PET-OMat-S (machine-learned potential) gives RuCoNi (space group #107) a wavenumber of the lowest-lying optical phonon at the Brillouin zone centre (negative if imaginary) of 165.9 1/cm.
PET-OMat-S (machine-learned potential) predicts that SrHfH6 (space group #166) has a wavenumber of the lowest-lying optical phonon at the Brillouin zone centre (negative if imaginary) of -544.9 1/cm.
SevenNet-0 (machine-learned potential) gives TaZrSe2 (space group P-6m2) a wavenumber of the lowest-lying optical phonon at the Brillouin zone centre (negative if imaginary) of 38.75 1/cm.
SevenNet-l3i5 (machine-learned potential) predicts that Mg2CuZnO4 (space group R3m) has a wavenumber of the lowest-lying optical phonon at the Brillouin zone centre (negative if imaginary) of -125.2 1/cm.
DFT-PBEsol predicts that YScInN3 (space group Imm2) (+5.4% shear strain between [001] and [100]) has a wavenumber of the lowest-lying optical phonon at the Brillouin zone centre (negative if imaginary) of 110.1 1/cm, a mean clamped-ion dielectric constant of 9.462 and a zero-frequency electronic refractive index (directional average) of 3.076.
DFT-PBEsol predicts that WC-type MoN (space group P-6m2) has a wavenumber of the lowest-lying optical phonon at the Brillouin zone centre (negative if imaginary) of 506.4 1/cm.
DFT-PBEsol predicts that LiInSe2 (space group Pna21) (-3% biaxial strain in the (010) plane) has a wavenumber of the lowest-lying optical phonon at the Brillouin zone centre (negative if imaginary) of 39.32 1/cm, a mean clamped-ion dielectric constant of 6.009 and a zero-frequency electronic refractive index (directional average) of 2.451. Experimentally, LiInSe2 (Pna21) has a refractive index of 2.3486 (single crystal, at 1000 nm, greatest principal value, as-grown crystal, n_Z).
DFT (r2SCAN) gives LiInOTe (space group #25) ((001)-plane biaxial strain: -0.75%) (remark: doubtful: it relaxed to a cell whose proportions differ from the given one's by over 8%) a wavenumber of the lowest-lying optical phonon at the Brillouin zone centre (negative if imaginary) of 59.43 1/cm.